## Sb₂SeS₂ [R3̄m]
r2SCAN+rVV10 results
electron effective mass for density of states calculations: 0.40 m_0
conduction band effective density of states Nc at 300 K: 6.3e+18 per cm³
gap to the next-higher conduction band: 0.74 eV
effective mass of holes: 0.57 m_0
hole density-of-states effective mass: 1.8 m_0
valence-band effective DOS at 300 K: 5.8e+19 per cm³

## K₃Tl₅Br₈ [R3̄m]
r2SCAN+rVV10 results
in-plane (ab) hole effective mass: 0.42 m_0
hole effective mass along [001]: 0.41 m_0

## Ni3Cu2Al [P-3m1]
DFT-r2SCAN results
formation enthalpy: -0.23 eV/atom

## Cu₁₁Ga₃ [Amm2]
DFT-r2SCAN results
interband ε2 at 0.5 eV: 92
interband ε2 at 0.75 eV: 42
interband ε2 at 1 eV: 21
interband ε2 at 1.25 eV: 20
interband ε2 at 1.5 eV: 13
interband ε2 at 2 eV: 5.3

## Ba₃In₂ [C2/c]
DFT-r2SCAN results
ρ × λ (worst axis): 72.1 ×10⁻¹⁶ Ω m²

## La3RhIn3Ge2 [P-62m]
DFT-r2SCAN results
reflectance dip wavelength: 490 nm
reflectivity at the bottom of the spectral dip: 49 %

## Pd₅CuGa₆ [Cmmm]
DFT-r2SCAN results
average QTAIM atomic volume of Pd: 16.8 Å3
average QTAIM atomic volume of Cu: 12.9 Å3
average QTAIM atomic volume of Ga: 12.6 Å3

## ordered InI₀.₇₅Br₀.₂₅ [P2/c]
r2SCAN+rVV10 results
atomic volume: 36.0 Å³ per atom

## LaCo₂Ge₂ [I4/mmm]
DFT-r2SCAN results
net spin moment: 0.00 μB/atom

## KSbO3 [Pn-3]
DFT-HSE06 results
calculated min. direct gap: 3.88 eV
calculated SOC-corrected band gap: 3.88 eV
calculated spin-orbit-corrected direct band-gap energy: 3.88 eV

## Mg₃RhIn₃ [C2/m]
DFT-r2SCAN results
formation enthalpy: -0.26 eV/atom

## Tl₃UNp₃S₈ [R3̄m]
r2SCAN+rVV10 results
magnetic moment on the uranium atom: 2.08 Bohr magnetons
magnetic moment on the neptunium atom: 3.57 Bohr magnetons